DFT results

When a film of CsAuCl3 (001) [I4/mmm] on ZnGa2S4 (100) [I-4] is calculated with r²SCAN+rVV10 with HSE06 band edges, the valence band discontinuity ΔEv (positive if higher in CsAuCl3) is 2.42 eV and the conduction band discontinuity ΔEc (positive if higher in CsAuCl3) is -0.31 eV.
When HfSe3 (001) [P2_1/m] covered by Y2BiO2 (001) [I4/mmm] is calculated with r²SCAN+rVV10, the shortest film–substrate distance is 2.86 Å and the interface dipole is -0.80 eV.
We ran HSE06 + spin-orbit coupling on the Ge/AlAs0.875P0.125 heterojunction, strained to GaAs (110) (remark: this method failed a lab check: barrier for electrons) and found that its conduction band discontinuity ΔEc (positive if higher in AlAs0.875P0.125) is -0.034 eV.
When SiGe (001) contacted by LaRh2 is calculated with r²SCAN, the interfacial energy is -0.75 J/m2.
When the TiO (20-1) [C2/m]/Cu2ZnGeS4 (110) [I-42m] contact is calculated with r²SCAN+rVV10 with HSE06 band edges (remark: this method failed a lab check: a barrier's change between two metals on one substrate), the electron barrier height is 0.56 eV and the hole barrier height is 1.10 eV.
We ran a dielectric-dependent hybrid + spin-orbit coupling on the Sr0.5Ca0.5TiO3/NaTaO3 heterojunction, strained to Sr0.5Ca0.5TiO3 (001) and found that its valence band discontinuity ΔEv (positive if higher in Sr0.5Ca0.5TiO3) is 0.612 eV, its computed band gap of Sr0.5Ca0.5TiO3 is 3.646 eV and its computed band gap of NaTaO3 is 4.487 eV.
We ran r²SCAN+rVV10 with HSE06 band edges on ZrNCl on MoSe2 (remark: this method failed a lab check: barrier for holes) and found that its valence band discontinuity ΔEv (positive if higher in MoSe2) is 1.789 eV.
When AlN (10-10) contacted by Li is calculated with r²SCAN, the interfacial energy is 1.44 J/m2.
When Pm-3m Ti3AlN(100) on P4/nmm NaMgAs(001) is calculated with r²SCAN+rVV10 with HSE06 band edges (remark: this method failed a lab check: a barrier's change between two metals on one substrate), the electron barrier height is 0.31 eV and the hole barrier height is 1.45 eV.
When a-HfSiO4 with a largely disordered BeTi overlayer, interfacial oxygen 4.5 nm⁻² is calculated with r²SCAN (remark: a learned potential made the glass; this method failed its lab check), the EWF is 3.643 eV.
We ran r²SCAN on B_Si at the B-type CoSi2/Si(111) interface (2D concentration of 1.95×10¹⁴ atoms per cm²) (remark: another sort of site lies lower; the contact is strongly strained; a lone dopant may differ; an idealized interface; this method failed its lab check) and found that its relative energy when substituting for Si in the bulk-like region of Si (main interface site = 0) is 0.18 eV, its relative energy ΔE (Si site, Si atomic layer 6, main interface site = 0) is 0.13 eV, its ΔE (substituting for Si in Si atomic layer 3, relative to the main interface site) is 0.00 eV, its E(Si site, 2nd atomic layer of Si) − E(main interface site) is 0.13 eV, its relative energy when substituting for Si in the first Si atomic layer (main interface site = 0) is 0.36 eV and its relative energy when substituting for Si in the first CoSi2 atomic layer (main interface site = 0) is 0.41 eV.
When WSi2 (110) [I4/mmm] covered by MnAs (10-10) [P6_3/mmc] is calculated with r²SCAN+rVV10, the work of separation per unit area is 2.06 J/m2, the shortest film–substrate distance is 2.41 Å and the work function difference (MnAs minus WSi2) is 0.55 eV.
When a film of BaSiO3 (001) [P2_12_12_1] on NaF (100) [Fm-3m] is calculated with r²SCAN+rVV10 with HSE06 band edges, the valence band discontinuity ΔEv (positive if higher in BaSiO3) is 2.07 eV and the conduction band discontinuity ΔEc (positive if higher in BaSiO3) is -0.31 eV.
We ran r²SCAN+rVV10 with HSE06 band edges on a film of AlInN2 (110) [Pmc2_1] [wurtzite (10-10)] on BiOI (001) [P4/nmm] and found that its valence band discontinuity ΔEv (positive if higher in AlInN2) is 1.22 eV.
We ran r²SCAN with hybrid band edges on a-Tm0.7La0.3O1.5 deposited on GaN (remark: a learned potential made the glass; 4f levels left out) and found that its valence-band offset ΔEv (barrier for holes from GaN into Tm0.7La0.3O1.5) is 0.856 eV.
We ran r²SCAN on largely disordered PdY on amorphous ZrO2 (remark: a learned potential made the glass; this method failed its lab check) and found that its EWF is 3.460 eV.